Computed values

Task: estimate the GGA-PBEsol result for an aluminum-on-silicon substitution in C54 titanium disilicide (remark: not checked against measurements).
Answer: trace of the relaxation volume tensor 3.5 Å^3, dE_f/dε for biaxial strain in the (001) plane, tension positive -42 meV/% and ∂E_form/∂ε for [100] uniaxial loading with free lateral relaxation, tensile strain positive -22 meV/%